Crystal & Functional & Interface distance d$_{int}$ [angstrom] \\
\hline
film of Pt(001) on M′-fergusonite-structured YTaO$_{4}$(−111) & r2SCAN+rVV10 & 1.88 \\
film of Sn(100) on Sr-terminated orthorhombic perovskite-structured SrSnO$_{3}$(010) & r2SCAN+rVV10 & 2.77 \\
film of CuZn(110) on SiO$_{2}$(0001) (quartz type) & r2SCAN+rVV10 & 3.17 \\
film of Au(111) on scheelite-structured BaWO$_{4}$(001) & r2SCAN+rVV10 & 2.65 \\